First-principles data

Crystal, Space group, Case, Theory, Remark, Substitution energy [eV]
intermetallic Nb₃Au₂, #139, "lead-for-gold substitution, 1 in 10", SevenNet-l3i5 (machine-learned potential), -, 1.25
In5GaAs2Sb4, Cm, "Sn substituting for In (site 2 of 5), 1 in 15", SG4, doubtful, 0.49
intermetallic Au₅Ag₂Zn₅, #12, "palladium-for-gold substitution (next to 4 Ag, 2 Au and 6 Zn), 1 in 15", HSE06, -, -0.78
intermetallic Y₂ZnAl, #225, "gallium-for-zinc substitution, 1 in 8", r²SCAN, -, -0.52